Calculated properties

| formula | case | functional | remark | XPS chemical shift of Hf 4f7/2 from the substrate component [eV] |
|---|---|---|---|---|
| hydroxylated m-HfO2(-111) with terminal and bridging OH coverages of 2.3 and 2.3 nm⁻² | surface Hf atom (bonded to 6 O, and to O of the adsorbate; 1.8 Å below the adsorbate-free surface's top heavy atom; one of 2 alike) beside reacted EtCOOH (split into C3H5O2 (on Hf) and H (on O)), adsorption density 0.76 nm⁻² | PBEsol ΔSCF on r²SCAN+rVV10 geometries | its lab check passed, but had no case like this; other products may be lower; less sure for a transition metal in a compound | 0.11 |